Q: What does r²SCAN+rVV10 give for rhombohedral LaAgO$_{3}$ (space group R-3c) (remark: the magnetic order is undecided)?
A: The maximum local magnetic moment is 0.12 μ_B, the magnetization is 0.00 T, the unsigned degree of spin polarisation at E$_{F}$ is 0.00 % and the energy by which FM order is favored over the best competing order is 0.0 meV per magnetic atom.

Task: estimate the r2SCAN result for orthorhombic Ba$_{2}$NbF$_{8}$ (space group Pnma) (remark: the magnetic order is undecided).
Answer: maximum local magnetic moment 0.50 μ_B and magnetization 0.07 T